DFT results

hexagonal ZrSiC2 [P-6m2, No. 187] by rev-vdW-DF2 -> DOS near EF (about ±0.2 eV) 0.376 states/eV per atom, average Fermi velocity 3.065 10⁵ m/s
rhombohedral Co4SiGe3 [R3, No. 146], +2% biaxial strain in the (0001) plane by r²SCAN -> volume 12 Å^3/atom